Computed values

Magnesium on the calcium site in rock-salt CaS (at the chemical potential limit most favorable to the defect) was studied in r2SCAN with HSE06 band edges, where its defect formation energy E^f for a mid-gap Fermi level equals 0.34 eV.
Within r2SCAN with HSE06 band edges, tin on the arsenic site in CaGa2As2 [R-3m, No. 166] (at the chemical potential limit most favorable to the defect) is found to have a defect formation energy E^f for a mid-gap Fermi level of 0.25 eV.
The hydrogen interstitial in ordered ZnSe0.25S0.75 [P-43m, No. 215] (at the chemical potential limit most favorable to the defect) was studied in r2SCAN with HSE06 band edges, where its defect formation energy E^f for a mid-gap Fermi level equals 1.93 eV.
The copper interstitial in Au2(SeO3)2(SeO4) [Cmc2_1, No. 36] (assuming phase equilibrium with the bulk decomposition products) was studied in r2SCAN+rVV10 with HSE06 band edges (remark: further charges may be stable), where its defect formation energy E^f for a mid-gap Fermi level equals 1.13 eV.